Calculated properties

[PBEsol] PdAgCu2 (P4/mmm): density of electronic states g(E) within roughly 0.4 eV on either side of the Fermi level = 0.316 states/eV per atom
[r2SCAN+SOC] RuCuAl (Fmmm), neutral Cu vacancy, 24-atom cell: density of electronic states g(E) within roughly 0.4 eV on either side of the Fermi level = 0.618 states/eV per atom
[r2SCAN] A15 V3Si (Pm-3n), substitutional As on the Si site (As(Si)), 25% As doping (remark: doubtful): density of electronic states g(E) within roughly 0.4 eV on either side of the Fermi level = 0.980 states/eV per atom
[PBE] Co3NiO6 (R3): density of electronic states g(E) within roughly 0.4 eV on either side of the Fermi level = 0.455 states/eV per atom, spin polarization near the Fermi level = 43.44 %, max. atomic spin moment ms = 0.797 μ_B, mixing energy relative to Ni2O3 and Co2O3 in the R-3c structure = 2.111 meV atom⁻¹
[PBEsol] Cu2OSe (P-4m2), -1.6% biaxial strain in the (001) plane, indexed on the ordered cell: density of electronic states g(E) within roughly 0.4 eV on either side of the Fermi level = 0.414 states/eV per atom
[PBEsol] Ga2AlBi3 (P3m1), substitutional Mg on the Al site (Mg(Al)), 1 in every 4 substituted: density of electronic states g(E) within roughly 0.4 eV on either side of the Fermi level = 0.174 states/eV per atom
[PBEsol] PtSTe (P3m1), substitutional Bi on the Te site (Bi(Te)), 1 in every 9 substituted: density of electronic states g(E) within roughly 0.4 eV on either side of the Fermi level = 0.262 states/eV per atom
[LDA] GaAlNAs (R3m), neutral Ga vacancy (V(Ga)), 28-atom host supercell: density of electronic states g(E) within roughly 0.4 eV on either side of the Fermi level = 0.127 states/eV per atom
[PBE] WSiC2 (P63mc): density of electronic states g(E) within roughly 0.4 eV on either side of the Fermi level = 0.400 states/eV per atom
[PBE] HfZrAl2N4 (P2/m): density of electronic states g(E) within roughly 0.4 eV on either side of the Fermi level = 0.235 states/eV per atom, mixing energy relative to ZrAlN2 and HfAlN2 in the P-3m1 structure = -2.079 meV atom⁻¹
[r2SCAN] IrNi7Ge2Si6 (Pm), neutral Si-on-Ge antisite (next to 1 Ir, 5 Ni and 2 Si), 32-atom cell: density of electronic states g(E) within roughly 0.4 eV on either side of the Fermi level = 0.276 states/eV per atom
[r2SCAN] Bi-I, substitutional Sn (Sn(Bi)), 12.5% Sn doping: density of electronic states g(E) within roughly 0.4 eV on either side of the Fermi level = 0.326 states/eV per atom